monoclinic hafnium oxide, carbon interstitial, net spin 0 μB at charge 0 and 1 μB at charge -1, in a metastable form at charge -1 | DD-r²SCAN (remark: a lower electronic state was found; one charge is never the lowest (negative U); the host also self-traps holes; such barriers missed their lab check, and real ones can be far lower) | classical hole-capture energy barrier from the crossing of the configuration-coordinate curves, initial charge -1: 1.52 eV | nonradiative hole capture barrier in the Marcus approximation, charge state -1 before capture: 1.14 eV
β-silicon nitride, silicon-site zirconium, net spin 0 μB at charge 0 and 1 μB at charge -1 | HISS (remark: such barriers missed their lab check, and real ones can be far lower) | ΔE_b for electron capture, q = 0 (classical, from potential energy curves along the configuration coordinate): 0.26 eV | nonradiative electron capture barrier in the Marcus approximation, charge state 0 before capture: 0.16 eV
alpha-quartz silica, silicon-site antimony, net spin 1 μB at charge 0 and 0 μB at charge -1, in a metastable form at charge 0 | DD-r²SCAN (remark: such barriers missed their lab check, and real ones can be far lower) | ΔE_b for electron capture, q = 0 (classical, from potential energy curves along the configuration coordinate): 1.83 eV | nonradiative electron capture barrier in the Marcus approximation, charge state 0 before capture: 1.50 eV